DFT-r2SCAN run on ScB₂C₂ (Pbam, orthorhombic) finished: bulk modulus = 199 GPa
DFT-r2SCAN run on Co2CrIn (Fm-3m) finished: bulk modulus = 129 GPa
DFT-r2SCAN run on MgHfPt4Si2 (Amm2) finished: bulk modulus = 192 GPa
r2SCAN+rVV10 run on InBiSe₃ (R3m, rhombohedral) finished: bulk modulus = 35 GPa
DFT-r2SCAN run on Pt2AgAu (R-3m) finished: bulk modulus = 195 GPa
DFT-r2SCAN run on MnZnCu₂S₄ (I-42m, tetragonal) finished: bulk modulus = 76 GPa
DFT-r2SCAN run on InAuHf₆ (Pm-3, cubic) finished: bulk modulus = 121 GPa
DFT-r2SCAN run on MgLa₅ (R32, rhombohedral) finished: bulk modulus = 24 GPa
DFT-r2SCAN run on CoBaN₃ (C2/m, monoclinic) finished: bulk modulus = 43 GPa
r2SCAN+U run on Zn3Fe8GaO16 (Pm) finished: bulk modulus = 185 GPa
r2SCAN+U run on FeMnBi₂O₆ (P1, triclinic) finished: bulk modulus = 100 GPa
r2SCAN+rVV10 run on zirconium phosphite (P-3, trigonal) finished: bulk modulus = 28 GPa
DFT-r2SCAN run on Sn₂Zr₃HfN₂ (P3m1, trigonal) finished: bulk modulus = 151 GPa
DFT-r2SCAN run on magnesium difluoride (Imma, orthorhombic) finished: bulk modulus = 54 GPa [expt.: MgF2 (rutile, P42/mnm): bulk modulus = 99.57 GPa (polycrystal, 298 K, isothermal, ultrasonic pulse)]
r2SCAN+rVV10 run on Y₄SbPSe₂ (P2/m, monoclinic) finished: bulk modulus = 80 GPa
DFT-r2SCAN run on Ga₈NiZr₂ (P4/mmm, tetragonal) finished: bulk modulus = 109 GPa
DFT-r2SCAN run on Ga₂Ba₃O₆ (I4/mmm, tetragonal) finished: bulk modulus = 107 GPa
r2SCAN+rVV10 run on C₄HN₅ (P2₁/c, monoclinic) finished: bulk modulus = 17 GPa
DFT-r2SCAN run on InPdCoZr (F-43m, cubic) finished: bulk modulus = 144 GPa
DFT-r2SCAN run on WV₈Nb₃ (P3m1, trigonal) finished: bulk modulus = 208 GPa
DFT-r2SCAN run on Sr2AuGa2 (C2/m) finished: bulk modulus = 39 GPa
r2SCAN+rVV10 run on ZrAg₃S₄ (P-43m, cubic) finished: bulk modulus = 27 GPa
r2SCAN+rVV10 run on Li₂CsCl₃ (Pbcn, orthorhombic) finished: bulk modulus = 21 GPa
r2SCAN+rVV10 run on GST-124 (R3m, rhombohedral) finished: bulk modulus = 33 GPa
DFT-r2SCAN run on Ta₂Se₃ (C2/m, monoclinic) finished: bulk modulus = 64 GPa
DFT-r2SCAN run on CrMg₂Y₃S₈ (R-3m, rhombohedral) finished: bulk modulus = 68 GPa
DFT-r2SCAN run on YMnNi4 (Cmmm) finished: bulk modulus = 144 GPa
DFT-r2SCAN run on Ca2Au3Sn (Pmm2) finished: bulk modulus = 63 GPa
DFT-r2SCAN run on lanthanum(III) oxide (R-3c, rhombohedral) finished: bulk modulus = 106 GPa [expt.: La2O3 (A-type hexagonal, P-3m1): bulk modulus = 113 GPa]
DFT-r2SCAN run on ZrSnO4 (Cmmm) finished: bulk modulus = 209 GPa
DFT-r2SCAN run on L21 InAu₂La finished: bulk modulus = 83 GPa
DFT-r2SCAN run on AlCuCoV (F-43m, cubic) finished: bulk modulus = 166 GPa